First-principles data

r2SCAN meta-GGA predicts that tetragonal SrGe2As2 (P42mc, No. 105) has an average volume per atom of 25.4 Å3/atom.